{"formula": "CsCdTlCl6", "sg": "P312, no. 149", "case": "(0001) plane strained biaxially by +0.75%", "xc": "r2SCAN50+SOC", "calculated band gap [eV]": 6.48}
{"formula": "Y4FeRuNi2", "sg": "I4/mmm, no. 139", "case": "under biaxial strain of -2.25% in the (110) plane, other dimensions fixed", "xc": "r²SCAN", "remark": "without LO-TO splitting", "top zone-centre optical mode [cm^-1]": 232}
{"formula": "Ir3RhIn4", "sg": "Im-3m", "xc": "r²SCAN", "theoretical density [g/cc]": 14.16, "mean nearest-neighbor separation [Å]": 2.788, "a [Å]": 6.439, "mean bond length at the Rh site for 8-fold coordination [Å]": 2.788, "mean bond length at the Ir site for 8-fold coordination [Å]": 2.788}
{"formula": "CaFe2Al3", "sg": "P4/mmm, no. 123", "xc": "SevenNet-0 (machine-learned potential)", "volume per atom [A^3/atom]": 15.4}